{"formula": "amorphous InGaZnO4 with a low mass density of 5.24 g cm⁻³", "case": "In atom (bonded to 5 O; 3.35 Å from the defect) at interstitial H (charge -1; as H on metal; nearest metals Zn at 1.6 Å, Zn at 1.7 Å, In at 3.3 Å, Zn at 3.4 Å and Zn at 3.4 Å)", "xc": "r²SCAN", "remark": "such values missed their lab check, which had only other elements; a learned potential made the glass; usually not the lowest form at this charge; the sign means little, as η is near 1", "quadrupole coupling C_Q of ¹¹⁵In [MHz]": 221, "field-gradient asymmetry η": 0.95}